First-principles data

crystal; space group; case; theory; remark; result; observed
GeSi9; Cm; -; LDA; -; harmonic average of the effective mass of holes over crystal directions 0.204 m_0; -
SnSrHfTiO6; Pmm2; -; PBEsol; -; harmonic average of the effective mass of holes over crystal directions 0.537 m_0; -
Hf2SSe3; -; isolated sheet; PBEsol; -; harmonic average of the effective mass of holes over crystal directions 0.189 m_0; -
Y2InGa3N6; P31m; -; PBEsol; doubtful; harmonic average of the effective mass of holes over crystal directions 3.972 m_0; -
SnSiC2; P-6m2; -; LDA; doubtful; harmonic average of the effective mass of holes over crystal directions 0.569 m_0; -
PbCd3S4; R3m; -; r2SCAN; doubtful; harmonic average of the effective mass of holes over crystal directions 1.216 m_0; -
SrMgSeTe; R3m; -; PBEsol; -; harmonic average of the effective mass of holes over crystal directions 0.400 m_0; -
InAl2N3; Cmc2_1; +2% biaxial strain in the (001) plane, other dimensions held; PBE; -; "harmonic average of the effective mass of holes over crystal directions 0.547 m_0; strain energy 11.95 meV atom⁻¹; mean in-plane stress (negative in compression) 7.715 GPa"; -
MgCaZnO3; P3m1; -; PBEsol; doubtful; harmonic average of the effective mass of holes over crystal directions 1.267 m_0; -
2H-aluminum phosphide; -; on the lattice of GaP; PBEsol; -; harmonic average of the effective mass of holes over crystal directions 0.425 m_0; -
BaCaTi2O6; P4/mmm; +1.6% uniaxial strain along [110]; r2SCAN; doubtful; harmonic average of the effective mass of holes over crystal directions 1.294 m_0; -
Pb2HfTiO6; P4/mmm; at 3 GPa; PBEsol; -; harmonic average of the effective mass of holes over crystal directions 0.415 m_0; -
WMo3S2Se6; Cm; -3% biaxial strain in the (100) plane; GFN1-xTB (tight binding); doubtful: it relaxed to a cell whose proportions differ from the given one's by over 8%; "harmonic average of the effective mass of holes over crystal directions 1.095 m_0; strain energy 19.36 meV atom⁻¹; mean in-plane stress (negative in compression) -5.678 GPa"; -
cubic RbPbBr3; Pm-3m; -; PBEsol; -; "harmonic average of the effective mass of holes over crystal directions 0.134 m_0; VRH shear modulus G 8.07 GPa; VRH-averaged elastic modulus E 21.52 GPa; elastic stiffness constant C11 52.41 GPa; elastic stiffness constant C12 6.06 GPa"; -
cristobalite-like boron phosphate; -; +0.5% uniaxial strain along [100]; PBE+D3(BJ); doubtful; harmonic average of the effective mass of holes over crystal directions 2.259 m_0; -
CsSrBr3 (cesium strontium bromide); P1; at 2 GPa; LDA; doubtful; harmonic average of the effective mass of holes over crystal directions 1.287 m_0; -
HfGeSi4N8; R3m; -; PBE; -; harmonic average of the effective mass of holes over crystal directions 0.631 m_0; -
Si2GeO6; C2; -; PBE; doubtful; harmonic average of the effective mass of holes over crystal directions 3.562 m_0; -
InAl2F9; P4/mmm; at 1.5 GPa; LDA; -; harmonic average of the effective mass of holes over crystal directions 2.753 m_0; -
CsLaMoO5; P4/nmm; -; r2SCAN; doubtful; harmonic average of the effective mass of holes over crystal directions 2.815 m_0; -
anatase titanium dioxide; I4_1/amd; +1% biaxial strain in the (110) plane, other dimensions held; GFN1-xTB (tight binding); doubtful; harmonic average of the effective mass of holes over crystal directions 1.238 m_0; unstrained TiO2 (anatase, I41/amd): hole mass 0.8 m_e (298 K)
SnCO4; Cc; -; PW91; doubtful; harmonic average of the effective mass of holes over crystal directions 5.102 m_0; -
Tl3AsSe3 (thallium arsenic selenide); R3m; -; WC; -; harmonic average of the effective mass of holes over crystal directions 0.291 m_0; -
MgCdIn4O8; F-43m; -; PBE; doubtful; harmonic average of the effective mass of holes over crystal directions 8.563 m_0; -